Si4CSn3 (Pmm2), -1% biaxial strain in the (001) plane; DFT (r2SCAN); unit-cell parameter a: 3.893 Å; unit-cell edge length b: 7.910 Å; cell parameter along the c axis: 5.635 Å; calculated density: 4.598 g/cm3; mean nearest-neighbor separation: 2.251 Å; minimum first-shell coordination distance d_min of Si: 1.920 Å
Fe3Ir2PdNi6 (Pmm2), +2.4% biaxial strain in the (001) plane; DFT-PBEsol; unit-cell parameter a: 3.673 Å; unit-cell edge length b: 3.702 Å; cell parameter along the c axis: 10.52 Å; calculated density: 11.73 g/cm3; mean nearest-neighbor separation: 2.508 Å; minimum first-shell coordination distance d_min of Ni: 2.447 Å